DFT results

1. Al4 Ba3 O9 [C2], temperature: 1200: PET-MAD corrected by r2SCAN mean CLTE, 300 K to 1200 K (MD, DFT-corrected potential) 9.2 10⁻⁶/K, thermal expansion anisotropy (max − min over the cell axes) from 300 K to 1200 K in MD with a DFT-corrected potential 9.8 10⁻⁶/K, absolute value of the average linear CTE (300–1200 K) 9.2 10⁻⁶/K
2. zircon-type TbVO4: PET-OMat corrected by r2SCAN, by classical dynamics mean CLTE, 300 K to 1200 K (MD, DFT-corrected potential) 6.2 10⁻⁶/K
3. Ga1 Nb1 O4 [C2/m]: PET-MAD corrected by r2SCAN mean CLTE, 300 K to 1200 K (MD, DFT-corrected potential) 6.8 10⁻⁶/K, absolute value of the average linear CTE (300–1200 K) 6.8 10⁻⁶/K, thermal expansion anisotropy (max − min over the cell axes) from 300 K to 1200 K in MD with a DFT-corrected potential 9.2 10⁻⁶/K
4. K1 O3 Pa1 [Pm-3m], temperature: 1200: PET-MAD corrected by r2SCAN mean CLTE, 300 K to 1200 K (MD, DFT-corrected potential) 6.0 10⁻⁶/K, thermal expansion anisotropy (max − min over the cell axes) from 300 K to 1200 K in MD with a DFT-corrected potential 0.0 10⁻⁶/K, absolute value of the average linear CTE (300–1200 K) 6.0 10⁻⁶/K